Calculated properties

Within PET-OMat-S (machine-learned potential), thortveitite-type As2Mg2O7 (+1.5% equibiaxial strain in (010)) is found to have an energy difference ΔE with respect to the unstrained lattice of 2.896 meV/atom and a mean in-plane stress σ_∥ (positive = tensile) of 2.476 GPa. Within MACE-MPA-0 (machine-learned potential), RuCo3Si4 (space group R3) (+1% biaxial strain in the (0001) plane) is found to have an energy difference ΔE with respect to the unstrained lattice of 2.819 meV/atom and a mean in-plane stress σ_∥ (positive = tensile) of 3.887 GPa. ordered Sn0.2Si0.8 (space group #160) (-0.75% equibiaxial strain in (0001)) was studied in MACE-MPA-0 (machine-learned potential), where its energy difference ΔE with respect to the unstrained lattice equals 1.184 meV/atom and its mean in-plane stress σ_∥ (positive = tensile) equals -1.091 GPa. Within PET-OMat-S (machine-learned potential), ordered Ga0.8Al0.2P0.8As0.2 (space group #44) (-1.6% equibiaxial strain in (001)) is found to have an energy difference ΔE with respect to the unstrained lattice of 4.412 meV/atom and a mean in-plane stress σ_∥ (positive = tensile) of -2.096 GPa. Within DFT (PBEsol), shandite (Ni3Pb2S2) (+3% biaxial strain parallel to (0001), zero out-of-plane strain) is found to have an energy difference ΔE with respect to the unstrained lattice of 13.49 meV/atom and a mean in-plane stress σ_∥ (positive = tensile) of 3.998 GPa. Zn3S2Te (space group P3m1) (+2% biaxial strain in the (0001) plane) was studied in DFT-LDA, where its energy difference ΔE with respect to the unstrained lattice equals 6.906 meV/atom and its mean in-plane stress σ_∥ (positive = tensile) equals 2.667 GPa. Within MACE-MPA-0 (machine-learned potential), alpha-N4Si3 (+0.5% equibiaxial strain in (11-20)) is found to have an energy difference ΔE with respect to the unstrained lattice of 0.761 meV/atom and a mean in-plane stress σ_∥ (positive = tensile) of 2.279 GPa. Within DFT (PBEsol), LaSO (space group Cmce) (-2.25% biaxial strain in the (001) plane) is found to have an energy difference ΔE with respect to the unstrained lattice of 10.53 meV/atom and a mean in-plane stress σ_∥ (positive = tensile) of -4.042 GPa. Within DFT (PBEsol), ordered CoP0.5As0.5 (space group #26) (-2.4% equibiaxial strain in (001)) (remark: doubtful) is found to have an energy difference ΔE with respect to the unstrained lattice of 13.87 meV/atom. Within PET-OMat-S (machine-learned potential), NW2 (space group #162) (+2% equibiaxial strain in (0001)) is found to have an energy difference ΔE with respect to the unstrained lattice of 8.055 meV/atom and a mean in-plane stress σ_∥ (positive = tensile) of 4.718 GPa. ordered NiSe0.5S0.5 (space group #187) (under uniaxial strain of +1% in the [1-100] direction) was studied in SevenNet-l3i5 (machine-learned potential), where its energy difference ΔE with respect to the unstrained lattice equals 0.012 meV/atom and its uniaxial stress (+ tensile, − compressive) equals -0.002 GPa. Nb2O8TiW (space group #6) (+0.8% equibiaxial strain in (001)) was studied in DFT (PBE) (remark: doubtful), where its energy difference ΔE with respect to the unstrained lattice equals 1.125 meV/atom. Within DFT (PBE), β-Mo2O8Zr (under uniaxial strain of +1% in the [100] direction) is found to have an energy difference ΔE with respect to the unstrained lattice of 0.338 meV/atom and a uniaxial stress (+ tensile, − compressive) of 0.818 GPa. Within PET-OMAD-S (machine-learned potential), ordered Mg0.25Cd0.25Zn0.5O (space group #156) (-0.5% equibiaxial strain in (0001)) is found to have an energy difference ΔE with respect to the unstrained lattice of 0.340 meV/atom and a mean in-plane stress σ_∥ (positive = tensile) of -0.858 GPa. Within DFT (PBEsol), Mg2SSe (space group P3m1) (-1% uniaxial strain along [0001]) is found to have an energy difference ΔE with respect to the unstrained lattice of 0.361 meV/atom and a uniaxial stress (+ tensile, − compressive) of -0.457 GPa. AuAlSe2 (space group Pmn21) (-2.4% uniaxial strain along [100]) was studied in PBE+D3(BJ), where its energy difference ΔE with respect to the unstrained lattice equals 3.172 meV/atom and its uniaxial stress (+ tensile, − compressive) equals -1.808 GPa. Within Stillinger-Weber (force field), zinc-blende HgSe (+2.4% equibiaxial strain in (111)) is found to have an energy difference ΔE with respect to the unstrained lattice of 8.421 meV/atom and a mean in-plane stress σ_∥ (positive = tensile) of 1.960 GPa. MgNaP (space group #186) (+0.75% equibiaxial strain in (0001)) was studied in DFT (PBEsol), where its energy difference ΔE with respect to the unstrained lattice equals 1.044 meV/atom and its mean in-plane stress σ_∥ (positive = tensile) equals 0.884 GPa. In2N6ScY3 (space group #47) (+1% equibiaxial strain in (001)) was studied in DFT (PBEsol), where its energy difference ΔE with respect to the unstrained lattice equals 2.913 meV/atom and its mean in-plane stress σ_∥ (positive = tensile) equals 3.664 GPa. Within PET-OMat-S+D3(BJ) (machine-learned potential), ordered Mo0.5W0.5S2 (space group #187) (+1% biaxial strain parallel to (0001), zero out-of-plane strain) is found to have an energy difference ΔE with respect to the unstrained lattice of 2.822 meV/atom and a mean in-plane stress σ_∥ (positive = tensile) of 2.587 GPa. Within PET-MAD-S 1.6+D3(BJ) (machine-learned potential), ordered YTa0.5Nb0.5O4 (space group #21) (under uniaxial strain of -1.2% in the [001] direction) is found to have an energy difference ΔE with respect to the unstrained lattice of 0.725 meV/atom and a uniaxial stress (+ tensile, − compressive) of -1.246 GPa. Fe5Ni (space group #166) (+0.8% equibiaxial strain in (11-20)) was studied in MACE-MPA-0 (machine-learned potential), where its energy difference ΔE with respect to the unstrained lattice equals -0.038 meV/atom and its mean in-plane stress σ_∥ (positive = tensile) equals -0.106 GPa. Within MACE-MPA-0 (machine-learned potential), a freestanding sheet of Pt2SSe5Sn (in-plane uniaxial ε = +1%, ⊥ shortest lattice translation, other dimensions kept constant) is found to have an energy difference ΔE with respect to the unstrained lattice of 0.849 meV/atom and a uniaxial stress (tension positive) of 0.675 N/m. Co4GeSi3 (space group P21) (+2.4% uniaxial strain along [010]) was studied in GFN1-xTB (tight binding), where its energy difference ΔE with respect to the unstrained lattice equals 2.146 meV/atom and its uniaxial stress (+ tensile, − compressive) equals 2.516 GPa. rhombohedral AlBiO3 (space group #161) (under uniaxial strain of +1.2% in the [0001] direction) was studied in PET-MAD-S 1.6 (machine-learned potential), where its energy difference ΔE with respect to the unstrained lattice equals 1.136 meV/atom and its uniaxial stress (+ tensile, − compressive) equals 2.731 GPa. B2NP (space group #160) (-1.5% equibiaxial strain in (0001)) was studied in DFT (PBE), where its energy difference ΔE with respect to the unstrained lattice equals 6.719 meV/atom and its mean in-plane stress σ_∥ (positive = tensile) equals -8.104 GPa. Within DFT (PBEsol), Sn3GeSi2N8 (space group Pm) (+2% biaxial strain in the (001) plane) is found to have an energy difference ΔE with respect to the unstrained lattice of 6.002 meV/atom and a mean in-plane stress σ_∥ (positive = tensile) of 3.667 GPa. ordered Ga0.875Al0.125P (space group #156) (-3% biaxial strain parallel to (0001), zero out-of-plane strain) was studied in PET-MAD-S 1.6+D3(BJ) (machine-learned potential), where its energy difference ΔE with respect to the unstrained lattice equals 25.60 meV/atom and its mean in-plane stress σ_∥ (positive = tensile) equals -7.348 GPa. CdPtSc2Zn2 (space group #38) (+2.4% [100]/[010] shear strain) was studied in PET-OMAD-S (machine-learned potential), where its energy difference ΔE with respect to the unstrained lattice equals 1.490 meV/atom and its shear stress σ_s equals 1.165 GPa. Within MACE-MPA-0 (machine-learned potential), ordered Si3.5Ge1.5C2 (space group #44) (+3% equibiaxial strain in (001)) is found to have an energy difference ΔE with respect to the unstrained lattice of 10.64 meV/atom and a mean in-plane stress σ_∥ (positive = tensile) of 3.877 GPa. Within DFT (PBEsol), Ba3HfO9Ti2 (space group #8) (-2.25% equibiaxial strain in (001)) is found to have an energy difference ΔE with respect to the unstrained lattice of 15.56 meV/atom and a mean in-plane stress σ_∥ (positive = tensile) of -8.639 GPa. O6Si2Sn (space group #5) (under uniaxial strain of +1.5% in the [100] direction) was studied in rigid-ion Morse (force field), where its energy difference ΔE with respect to the unstrained lattice equals 0.477 meV/atom and its uniaxial stress (+ tensile, − compressive) equals 0.774 GPa.